dielectric-dependent range-separated hybrid r2SCAN run on C_S–V_S complex with the vacancy across the layer in free-standing monolayer 2H-MoS2 finished: preferred charge state when the Fermi level lies at the middle of the band gap = 0.00 e, upper limit of the stable charge-state range = 1 e, smallest stable q (signed) = -1 e